First-principles data

Q: What does r2SCAN+rVV10 give for Fe substituting for W (Fe(W)) in 2H-WSe2 (P63/mmc, hexagonal)?
A: The Fe–Se nearest-neighbour bond length for charge +1 is 2.40 angstrom, the Fe dopant offset from the lattice site at q = +1 is 0.12 angstrom, the Fe–Se nearest-neighbour bond length for charge -1 is 2.39 angstrom, the Fe dopant offset from the lattice site at q = -1 is 0.17 angstrom, the Fe–Se nearest-neighbour bond length for charge -2 is 2.40 angstrom and the Fe dopant offset from the lattice site at q = -2 is 0.06 angstrom.